Simulation summary

With HSE06, we obtain for complex of one oxygen vacancy and 2 hydrogen atoms near the a-Al2O3/a-SiO2 interface (2.1 angstroms inside the Al2O3 (amorphous) from interface 1) (remark: one site in one model; an unsure charge correction; a lower structure may be missing; not checked against measurements) a binding energy (positive if bound) relative to 2 free H atoms (charge +2 before and after) of 4.22 eV and a binding energy (positive if bound) relative to 2 free H atoms (Fermi level at mid-gap of amorphous Al2O3) of 4.22 eV. Calculations on an O vacancy with added 2 H near the interface of amorphous Al2O3 on amorphous InGaZnO4 (6.6 Å into the amorphous InGaZnO4 from interface 2) with HISS (remark: one site in one model; a lower structure may be missing; includes a wider rearrangement of the stack; not checked against measurements) yield a binding energy (positive if bound) relative to 2 free H atoms (charge +2 before and after) of 5.89 eV. With HISS, we obtain for complex of one oxygen vacancy and 2 hydrogen atoms near the a-SiO2/a-InGaZnO4 interface (0.7 angstroms inside the InGaZnO4 (amorphous) from interface 2) (remark: one site in one model; a lower structure may be missing; not checked against measurements) a binding energy (positive if bound) relative to 2 free H atoms (charge +2 before and after) of 5.18 eV and a binding energy (positive if bound) relative to 2 free H atoms (Fermi level at the CBM of amorphous InGaZnO4) of 5.18 eV. With HISS, we obtain for complex of one oxygen vacancy and 2 hydrogen atoms near the a-HfO2/a-InGaZn4O7 interface (0.2 angstroms inside the HfO2 (amorphous) from interface 1) (remark: one site in one model; the defect moves or rebonds away from this site; a lower structure may be missing; the passivant doesn't stay bonded at the defect; not checked against measurements) a binding energy (positive if bound) relative to 2 free H atoms (Fermi level at the VBM of amorphous InGaZn4O7) of 11.84 eV, a binding energy (positive if bound) relative to 2 free H atoms (Fermi level at mid-gap of amorphous InGaZn4O7) of 8.45 eV and a binding energy (positive if bound) relative to 2 free H atoms (Fermi level at the CBM of amorphous InGaZn4O7) of 5.05 eV.